DFT results

When Zn₅Ni₄Ir (space group P4/mmm, No. 123) is calculated with BEEF-vdW, the density of states within about 0.2 eV of the Fermi level is 0.404 states/eV per atom.
We ran EAM (force field) on Ni₆Fe (space group Immm, No. 71) and found that its volume is 11.0 Å³/atom.
When CuSrO₂ (space group Cmcm, No. 63) is calculated with optB88-vdW, the density of states within about 0.4 eV of the Fermi level is 0.175 states/eV per atom.
We ran r2SCAN on MnRbFrF₆ (space group F4̄3m, No. 216) and found that its mean electron effective mass is 3.95 m_e.
We ran PBEsol on a neutral Bi monovacancy (site 1 of 2) in Bi₅AuCa₈ (space group I4̄, No. 82) (28-atom cell) (remark: doubtful) and found that its net spin moment of the cell is 0.245 μB and its largest spin moment on one atom is 0.017 μB.
When the (110) face of Ga₂CoRu (space group Fm3̄m, No. 225) (8.3 Å film) is calculated with HSE06, the work function is 4.74 eV.
When the (100) surface of B2NP (space group P-4m2) (4.3 Å film) is calculated with PBEsol, the calculated band gap is 0.00 eV.
We ran r2SCAN+SOC on Sr substituting for K in RbK2I3 (space group Immm) (1 in 10) (remark: doubtful: it includes the strain energy of another functional's geometry) and found that its substitution energy is 1.40 eV.
We ran r2SCAN on Fe substituting for Co (next to 4 Ge and 4 Si) in Co2Ni2Ge3Si5 (space group Cm) (16.7% Fe) and found that its density of states within about 0.4 eV of the Fermi level is 0.256 states/eV per atom.
When A15 Mo3Al (space group Pm-3n) is calculated with PBEsol+DMFT, the largest lasting moment of a d shell in the paramagnet is 0.027 μB and the largest instantaneous moment of a d shell is 1.755 μB.
We ran PBEsol on the (110) face of SnIn₂Se (space group I4̄2d, No. 122) (9.0 Å film) and found that its calculated smallest direct gap is 0.631 eV.
We ran LDA on a (001)-oriented film of Ni₄Pt₅ (about 8 Å thick ({210} on the underlying cubic axes), with Cu for the outermost Ni) and found that its calculated band gap is 0.00 eV.
When the (110) surface of AuAgIn (space group I4mm) (4.5 Å film) is calculated with HISS (remark: doubtful: it includes the strain energy of another functional's geometry), the surface energy is 0.67 J/m2.
We ran r2SCAN on Cu₂Ni₃Co₂Ru (space group C2/m, No. 12) and found that its density is 9.430 g/cm³, its mean distance to the nearest neighbour is 2.516 Å, its lattice constant a is 7.129 Å, its lattice constant b is 7.170 Å, its lattice constant c is 5.032 Å and its β of the conventional cell is 134.4 °.
We ran PBEsol on the (001) face of Ir₄Mn (space group I4/m, No. 87) (7.6 Å film) (remark: not the ground state) and found that its surface energy is 3.24 J/m2.
When the (010) face of La₆NO₅ (space group C2/m, No. 12) (5.4 Å film) is calculated with r2SCAN+rVV10, the density of states within about 0.2 eV of the Fermi level is 0.777 states/eV per atom.
We ran HSE06 on a neutral Ga self-interstitial in Ga₂Sr₃As₄ (space group C2/c, No. 15) (36-atom cell) and found that its calculated widest gap near the Fermi level is 0.851 eV and its calculated gap between filled and empty levels is 0.000 eV.
We ran r2SCAN on the (100) surface of CaNiSi3 (space group I4mm) (4.0 Å film) and found that its surface energy is 1.13 J/m2.
We ran HSE06 on the (110) face of CuNiLaCa (space group Amm2, No. 38) (8.5 Å film) and found that its density of states within about 0.2 eV of the Fermi level is 0.557 states/eV per atom.
We ran r2SCAN+rVV10 on the (112̄0) face of Fe₂LaSi (space group R3̄m, No. 166) (8.1 Å film) and found that its surface energy is 1.71 J/m2.
We ran r2SCAN on a Zn dopant on a Cu site in 2H delafossite copper aluminum dioxide (1 in 8) and found that its lattice constant a is 2.842 Å, its lattice constant c is 11.41 Å, its mean distance from the doped site to its 2 nearest neighbours is 1.971 Å and its change in volume per atom is 0.805 %.
We ran HSE06 on the (110) surface of V4MoIr5 (space group P4/mmm) (5.8 Å film) and found that its calculated band gap is 0.00 eV.
We ran MS-B86bl on a Ce dopant on a Nb site (4-fold site) in gamma-Nb₄N₃ (space group I4/mmm, No. 139) (25% Ce) and found that its density of states within about 0.4 eV of the Fermi level is 0.819 states/eV per atom.
We ran SevenNet-0 (machine-learned potential) on IrTiO₄ (space group I4₁md, No. 109) (remark: without LO-TO splitting) and found that its highest zone-center phonon frequency is 689 cm-1.